Simulation summary

crystal & symmetry & theory & remark & mixing energy relative to Sn$_2$GeSiO$_8$ and Hf$_2$GeSiO$_8$ in the Imm2 structure [meV atom⁻¹] \\
\hline
HfSnGeSiO$_8$ & Imm2 & PBE & doubtful: it includes the strain energy of another functional's geometry & 5.548 \\